Within r²SCAN with HSE06 band edges, aluminum/InAlAs2 (110) (remark: this method failed a lab check: a barrier's change between two contacts on one III–V crystal; this method failed a lab check: a barrier's change between two nitrides or other such compounds on Si or Ge) is found to have an n-type Schottky barrier height of 0.53 eV and a p-type Schottky barrier height of 0.83 eV.
PtZn/SiGe (110) was studied in r²SCAN, where its areal energy density of the interface equals 0.35 J/m².
Within r²SCAN, the Y3In/a-HfO2 interface (remark: a learned potential made the glass) is found to have a Φm of the separated electrode of 2.993 eV.
Within r²SCAN, the Lu3Cd/a-Al2O3 interface (remark: a learned potential made the glass) is found to have a Φm of the separated electrode of 3.111 eV and an unrelaxed work of separation of 3.396 J/m².
the Ba0.5Ca0.5SnO3/Ba0.5Ca0.5Zr0.25Hf0.75O3 heterojunction grown on Ba0.5Ca0.5SnO3(001) was studied in a dielectric-dependent hybrid+SOC, where its valence band discontinuity ΔEv (positive if higher in Ba0.5Ca0.5SnO3) equals -0.190 eV, its theoretical band gap of Ba0.5Ca0.5SnO3 equals 4.005 eV and its theoretical band gap of Ba0.5Ca0.5Zr0.25Hf0.75O3 equals 5.861 eV.
the aluminum nitride/gallium nitride heterojunction grown on GaN(0001) was studied in HSE06+SOC, where its conduction band discontinuity ΔEc (positive if higher in GaN) equals -1.370 eV, its theoretical band gap of AlN equals 5.080 eV and its theoretical band gap of GaN equals 3.223 eV. Experimentally, the interface of AlN with GaN has a conduction band offset of 2.1 eV (AlN's edge is the higher).
rhombohedral antimony (0001) on top of cubic strontium titanate (110) was studied in r²SCAN+rVV10 (remark: this method failed a lab check: work of separation), where its interfacial work of separation equals 0.35 J/m².
Within r²SCAN+rVV10, Fe2P-type palladium silicide (10-10) on top of orthorhombic chromium sulfide bromide (001) (remark: this method failed a lab check: work of separation) is found to have an interfacial work of separation of 0.51 J/m².